Computed values

Calculations on mobile electrons in K2ZnTe2 (Ibam) with HSE06 + spin-orbit coupling yield a Seebeck coefficient at 300 K and a carrier concentration of 1e+18 cm⁻³ of -507 μV/K, a Seebeck coefficient at 300 K and a carrier concentration of 1e+19 cm⁻³ of -310 μV/K, a Seebeck coefficient at 300 K and a carrier concentration of 1e+20 cm⁻³ of -127 μV/K and a Seebeck coefficient at 300 K and a carrier concentration of 1e+21 cm⁻³ of -51 μV/K.